{"compound": "Ca₂VReO₆", "space_group": "P2₁/c, #14", "method": "r2SCAN+U", "net magnetization [Bohr magnetons per atom]": 0.00}
{"compound": "Ca₂VO₄", "space_group": "Cmce, #64", "method": "r2SCAN+U", "calculated density [g cm⁻³]": 3.83}
{"compound": "La₂AcS₄", "space_group": "I-42d, #122", "method": "DFT (r2SCAN)", "shear modulus μ [GPa]": 19, "Young's modulus E [GPa]": 53}
{"compound": "AgP₄Br", "space_group": "P2₁, #4", "method": "hybrid DFT (HSE06)", "computed minimum direct band gap [eV]": 1.26}